DFT results

DFT (r2SCAN) gives the (001) face of TlRb$_2$Br$_3$ (space group Immm) (14.3 Å thick layer) an IP of 5.04 eV.
DFT (r2SCAN) predicts that neutral phosphorus on the gallium site (site 2 of 3) in Ga$_3$In$_3$P$_5$As (space group P3m1) (36-site supercell) has a net μ$_{spin}$ per cell of 0.000 Bohr magnetons and a largest on-site spin moment of 0.000 Bohr magnetons.
DFT (PBEsol) predicts that a lead substitutional on gallium in L12 GaFe$_3$ (on 1 of 8 sublattice sites) has a substitution energy E$_{sub}$ of 2.31 eV.
DFT (PBEsol) gives Cd$_4$PdNi$_2$ (space group I4/mmm) a volume per atom of 15.9 Å^3/atom.
DFT (PBEsol) gives a sulfur substitutional on nitrogen in In$_5$N$_2$As$_3$ (space group Cm) (on 1 of 6 sublattice sites) a DOS within ~0.4 eV of E$_F$ of 0.138 states/eV per atom.
SevenNet-0 (machine-learned potential) predicts that CuAgCs$_2$O$_4$ (space group Amm2) has a volume per atom of 24.2 Å^3/atom.
BEEF-vdW predicts that a neutral vacancy on the niobium sublattice in NbTa$_5$C$_6$ (space group P-3m1) (48 atoms per supercell, pure elements as reference) (remark: doubtful: it includes the strain energy of another functional's geometry) has a formation energy E$_f$ of 4.24 eV.
hybrid DFT (HSE06) predicts that the (110) face of GaCo$_4$Sc$_5$ (space group P4/mmm) (8.8 Å thick layer) has a magnetization M of 0.20 μ_B/atom.
hybrid DFT (HSE06) gives the (10-10) face of AlCu$_2$Ba (space group R-3m) (7.4 Å thick layer) (remark: doubtful) a DOS within ~0.2 eV of E$_F$ of 0.404 states/eV per atom.
vdW-DF2 predicts that WV$_3$TiTa (space group R3m) (remark: doubtful: it includes the strain energy of another functional's geometry) has a mixing enthalpy with respect to R-3m Ta$_2$V$_3$W and R-3m Ti$_2$V$_3$W of 0.437 meV atom⁻¹.
DFT (r2SCAN) gives PtIr$_3$Nb$_4$Ca$_2$ (space group Amm2) a volume per atom of 20.8 Å^3/atom.
r2SCAN+SOC gives the (001) face of Pd$_5$Se$_2$ (space group C2/c) (8.2 Å thick layer) a DOS within ~0.2 eV of E$_F$ of 0.590 states/eV per atom.
LDA+SOC gives the (110) face of AgCaSr (space group I4mm) (10.7 Å thick layer) a vacuum work function of 2.87 eV.
DFT (r2SCAN) gives the (11-20) face of Zn$_3$Be$_2$Se$_5$ (space group R3m) (5.8 Å thick layer) a surface energy per unit area of 0.44 J/m2.
HISS predicts that TiZr$_2$N (space group P6$_3$/mmc) has a DOS within ~0.2 eV of E$_F$ of 0.399 states/eV per atom.
DFT (r2SCAN) predicts that a neutral vacancy on the barium sublattice (12-fold site) in GaBa (space group I4/mmm) (supercell of 64 atoms, under barium-rich conditions) has a formation energy E$_f$ of 1.72 eV.